We ran r2SCAN meta-GGA on the point defect Cr_{i} in zinc-blende Ge0.5Si0.5 and found that its Bader charge on Cr for defect charge state q = +1 is 0.76 e and its Bader charge on Cr for defect charge state q = 0 is 0.67 e. When the point defect Cr_{i} in ordered In0.125Al0.875N (#8) (atomically ordered alloy) is calculated with r2SCAN meta-GGA, the Bader charge on Cr for defect charge state q = +3 is 1.45 e and the Bader charge on Cr for defect charge state q = 0 is -0.07 e.